- Ni2AuAl [P4/mmm]: PBEsol V/N 13 A^3/atom
- ZnAlAsSe [R3m]: BEEF-vdW V/N 24 A^3/atom